Computed values

Compound	Space group	Case	expt.	Method	Remark	Result
tetragonal Cs<sub>2</sub>SbOF<sub>5</sub>	I4mm, no. 107	neutral missing Cs atom (v<sub>Cs</sub>), 36-atom cell	-	HLE17	-	net spin magnetic moment per cell 1.031 Bohr magnetons; maximum local spin moment 0.277 Bohr magnetons
tetragonal LaScPt<sub>2</sub>Zn	I-4m2, no. 119	-	-	r²SCAN	-	DOS within ~0.2 eV of E<sub>F</sub> 0.674 states/eV per atom
Ca5MgS6	C2/m	In substituting for Ca (site 1 of 3), 20% In	-	PBEsol+SOC	doubtful	net spin magnetic moment per cell 0.326 Bohr magnetons; maximum local spin moment 0.101 Bohr magnetons; largest orbital moment magnitude on any atom 0.000 Bohr magnetons
triclinic RbCl<sub>3</sub> (100)	P-1, no. 2	22.0 Å film	-	PET-OMat-S (machine-learned potential)	-	surface energy per unit area 0.05 J m⁻²
BaCu2Al	R-3m	(11-20) surface, 12.8 Å film	-	PBEsol	-	surface energy per unit area 1.00 J m⁻²
rock-salt GaP	Fm-3m	(001) surface, 7.6 Å film	GaP (F-43m): surface energy 2.6 J/m² (single crystal, (100) face, indentation bend fracture)	CHGNet 0.3.0 (machine-learned potential)	-	surface energy per unit area 0.16 J m⁻²
cadmium germanium phosphide chalcopyrite	-	Se substitutional on P (Se<sub>P</sub>), 1 in 16	-	HSE06	doubtful: it includes the strain energy of another functional's geometry	substitution energy E<sub>sub</sub> 0.54 eV
orthorhombic Sc<sub>4</sub>S<sub>3</sub>	Cmmm, no. 65	Te substitutional on S (Te<sub>S</sub>) (site 1 of 2), 1 in 12	-	HISS	-	DOS within ~0.4 eV of E<sub>F</sub> 0.424 states/eV per atom